Calculated properties

formula, symmetry, method, E_form [eV/atom]
Bi3Zn2Ca2, "C2/m, #12", r2SCAN+rVV10, -0.54